First-principles data

NaCrTiO4 in P2/m by r2SCAN meta-GGA => E_f -2.71 eV/atom
GeP2 in Pnma, No. 62 by r2SCAN meta-GGA => E_f -0.02 eV/atom
Li3Mn2SnAs in P4mm, No. 99 by HSE06 hybrid DFT => E_f -0.50 eV/atom
La2InS4Cl in Pbam, No. 55 by r2SCAN+rVV10 => E_f -2.05 eV/atom